First-principles data

Zn on Hf's site near the interface of amorphous HfO2 on amorphous In3GaZn2O8, 5.4 Å into the amorphous HfO2 from interface 1, at a site bonded to 6 O by HISS (remark: one site in one model; involves a charge at which the stack's own anions bond to each other; the same calculation in HSE06 missed its lab check) => transition level above valence band of amorphous In3GaZn2O8 (0/-2) 1.73 eV
interstitial O near the a-Al$_2$O$_3$/a-In$_3$GaZn$_2$O$_8$ interface, 1.4 Å deep in amorphous Al$_2$O$_3$ measured from interface 2, +2 state with 1 Al and 2 O neighbours, -2 state with 3 Al and 1 In neighbours by TASK (remark: one site in one model; a metastable level in HSE06; the same calculation in HSE06 missed its lab check) => transition level above valence band of amorphous In3GaZn2O8 (0/-1) 0.59 eV